Simulation summary

| Formula | Case | Functional | Remark | Result |
|---|---|---|---|---|
| the reaction SiH4* → SiH3* + H* on Si-terminated PtSi(011) (axes b < a < c) precovered with 15.8 Si per nm² | 1.58 nm² cell | harmonic transition-state theory on RPBE//rev-vdW-DF2 | the search may have missed a lower arrangement of the layer | log10 of the reactive sticking probability at 300 °C -8.8 |
| the reaction SiH3Cl* → SiH2Cl* + H* on Si-terminated CoSi2(111) precovered with 2.7 Me-amd per nm² | 1.49 nm² cell, Me-amd: N,N'-dimethylacetamidinate | harmonic transition-state theory on RPBE//rev-vdW-DF2 | the layer has a lower arrangement that the search missed; any barrier to entering the layer is left out; DFT didn't follow the whole path | log10 of the unblocked reaction probability per gas-surface encounter at 300 °C (no blocking by the layer) -9.2 |
| the reaction HCOOH* → HCOO* + H* on Ru(0001) precovered with 1.9 chd per nm² | 1.59 nm² cell, chd: 1,3-cyclohexadiene | harmonic transition-state theory on r2SCAN+rVV10//rev-vdW-DF2 | the same calculation in rev-vdW-DF2 missed its lab check on clean surfaces' barriers; any barrier to entering the layer is left out | log10 of the unblocked reaction probability per gas-surface encounter at 300 °C (no blocking by the layer) 0.0 |
| the reaction HCOOH* → HCO* + OH* on Rh(111) precovered with 1.9 (Cp) per nm² | 1.57 nm² cell | harmonic transition-state theory on RPBE//rev-vdW-DF2 | any barrier to entering the layer is left out | log10 of the unblocked reaction probability per gas-surface encounter at 300 °C (no blocking by the layer) -12.0 |
| reaction SiH3CH3* → CH3* + SiH3* on Ni-terminated δ-Ni2Si(100) (axes b < a < c) precovered with 2.9 CH2CHCH2 per nm² | lateral cell area: 1.05 nm² | harmonic transition-state theory on r2SCAN+rVV10//rev-vdW-DF2 | the same calculation in rev-vdW-DF2 missed its lab check on clean surfaces' barriers; the barrier may be too high, as the path starts above the reactants' lowest state; the layer rearranges into a higher form than its reference, and a lower one may exist; an earlier saddle may be higher | log10 of the unblocked reaction probability per gas-surface encounter at 300 °C (no blocking by the layer) -3.9 |
| the reaction Co(acac)3* → Co(CH3C(O)CHC(CH2)O)(acac)2* + H* on Co/Si-terminated CoSi(100) precovered with 1.3 acac per nm² | 1.56 nm² cell, acac: acetylacetonate | harmonic transition-state theory on rev-vdW-DF2 | this method missed its lab check on clean surfaces' barriers; any barrier to entering the layer is left out; may be too fast, as any rise to the separated fragments isn't counted | log10 of the unblocked reaction probability per gas-surface encounter at 300 °C (no blocking by the layer) -8.3 |
| the reaction Ir(EtCp)(cod)* → Ir(cod)* + (EtCp)* on Ir(211) precovered with 7.7 CO per nm² | 1.82 nm² cell, cod: 1,5-cyclooctadiene | harmonic transition-state theory on r2SCAN+rVV10//rev-vdW-DF2 | the same calculation in rev-vdW-DF2 missed its lab check on clean surfaces' barriers; any barrier to entering the layer is left out; DFT didn't follow the whole path; may be too fast, as any rise to the separated fragments isn't counted | log10 of the unblocked reaction probability per gas-surface encounter at 300 °C (no blocking by the layer) 0.0 |
| HCOOH* dissociation into HCO* and OH* on Mo(110) with 4.5 preadsorbed N(CH3)2 per nm² | lateral cell area: 1.12 nm² | harmonic transition-state theory on optB88-vdW//rev-vdW-DF2 | the same calculation in rev-vdW-DF2 missed its lab check on clean surfaces' barriers; the layer rearranges into a higher form than its reference, and a lower one may exist; any barrier to entering the layer is left out | log10 of the unblocked reaction probability per gas-surface encounter at 300 °C (no blocking by the layer) -0.1 |
| elementary step SiH3Cl* → SiH2Cl* + H* on NiSi2(111) (Si termination) with CO pre-adsorbed at 7.8 per nm² | lateral cell area: 1.15 nm² | harmonic transition-state theory on RPBE//rev-vdW-DF2 | the layer has a lower arrangement that the search missed; the surface itself rearranges; counts from the reactant's rearranged layer; the layer is metastable | log10 of the unblocked reaction probability per gas-surface encounter at 300 °C (no blocking by the layer) -17.1 |
| the reaction Al(CH3CH(CH2)CH3)2(Cp)* → Al(CH3CH(CH2)CH3)(Cp)* + CH3CH(CH2)CH3* on Al-terminated NiAl(100) | - | harmonic transition-state theory on RPBE//rev-vdW-DF2 | - | log10 of the reactive sticking probability at 300 °C -8.4 |
| reaction Al(N(CH3)2)3* → Al(N(CH3)2)2* + N(CH3)2* on Al-terminated θ-CuAl2(001) precovered with 15.9 Al per nm² | lateral cell area: 1.83 nm² | harmonic transition-state theory on RPBE//rev-vdW-DF2 | the surface itself rearranges; may be too fast, as any rise to the separated fragments isn't counted | log10 of the reactive sticking probability at 300 °C -1.0 |
| Si2H6(a) → SiH3SiH2(a) + H(a) on Si-terminated t-MoSi2(112) predosed to a coverage of 5.6 I atoms/nm² | lateral cell area: 1.24 nm² | harmonic transition-state theory on r2SCAN+rVV10//rev-vdW-DF2 | the same calculation in rev-vdW-DF2 missed its lab check on clean surfaces' barriers; the barrier may be far too high, as the path may not begin at the reactant's lowest pose; the surface itself rearranges; the layer rearranges into a higher form than its reference, and a lower one may exist; the search may have missed a lower arrangement of the layer | log10 of the unblocked reaction probability per gas-surface encounter at 300 °C (no blocking by the layer) -7.1 |
| the reaction SiH3N(CH3)2* → N(CH3)2* + SiH3* on Ni/Si-terminated NiSi(111) precovered with 1.9 (EtCp) per nm² | 1.54 nm² cell | harmonic transition-state theory on rev-vdW-DF2 | this method missed its lab check on clean surfaces' barriers; any barrier to entering the layer is left out; may be too fast, as any rise to the separated fragments isn't counted | log10 of the unblocked reaction probability per gas-surface encounter at 300 °C (no blocking by the layer) -2.3 |
| splitting of surface-bound SiH2I2 into surface-bound SiHI2 and one hydrogen adatom on the Si termination of C54-TiSi2(111) precovered with CH3CH(CH3)O at an areal density of 4.4 nm⁻² | lateral cell area: 1.36 nm² | harmonic transition-state theory on optB88-vdW//rev-vdW-DF2 | the same calculation in rev-vdW-DF2 missed its lab check on clean surfaces' barriers; the layer has a lower arrangement that the search missed; the surface itself rearranges; counts from the reactant's rearranged layer; the top may be too high, as its layer is in a higher form than the reactant's; the search may have missed a lower arrangement of the layer | log10 of the unblocked reaction probability per gas-surface encounter at 300 °C (no blocking by the layer) -18.7 |
| SiH3Cl* → SiH3* + Cl* on Ru/Si-terminated CsCl-type RuSi(110) with 12.3 F/nm² preadsorbed | lateral cell area: 0.97 nm² | harmonic transition-state theory on r2SCAN+rVV10//rev-vdW-DF2 | the same calculation in rev-vdW-DF2 missed its lab check on clean surfaces' barriers; the layer has a lower arrangement that the search missed; the barrier may be far too high, as the path may not begin at the reactant's lowest pose; the surface itself rearranges; counts from the reactant's rearranged layer; the top may be too high, as its layer is in a higher form than the reactant's; may include a further rebuilding of the surface; only an estimate, as no saddle converged | log10 of the unblocked reaction probability per gas-surface encounter at 300 °C (no blocking by the layer) -13.7 |